Computed values

CH2CH adsorbate on the Co/Si-terminated CoSi2(110) facet by rev-vdW-DF2 (remark: this method missed its lab check) => formation energy (against CH4(g) and H2(g)) 1.48 eV
amorphous In-Ga-Zn oxide (In:Ga:Zn = 1:2:1), O atom (bonded to 3 Ga; 3.52 Å from the defect) at an O vacancy holding one H (charge +1; as H on metal; the missing O was bonded to 1 In, 2 Ga and 1 Zn; nearest metals Ga at 1.8 Å, Ga at 2.1 Å, In at 2.2 Å, Zn at 2.4 Å and Zn at 3.6 Å) by r2SCAN meta-GGA (remark: such values missed their lab check; a learned potential made the glass) => quadrupole coupling C_Q of ¹⁷O 5.72 MHz, field-gradient asymmetry η 0.43
clean amorphous InGaZnO4 surface, surface Zn atom (bonded to 3 O, and to O of the adsorbate; 1.8 Å below the adsorbate-free surface's top heavy atom) beside intact adsorbed dicobalt hexacarbonyl tert-butylacetylene, coverage 0.86 per nm² by r2SCAN+rVV10 (remark: one small patch, and a learned potential made the glass) => shortest bond length Zn-O 1.89 Å, longest bond length Zn-O 1.96 Å, bond length Zn-O (to the adsorbate) 2.25 Å
gas-phase dissociative ionization e⁻ + Ru(Me-amd)(CO) → Ru(CO)⁺ + Me-amd + 2 e⁻, Me-amd: N,N'-dimethylacetamidinato by r2SCAN-D4//ωB97X-D3(BJ) (remark: not checked against measurements) => thermochemical threshold energy at 0 K 11.16 eV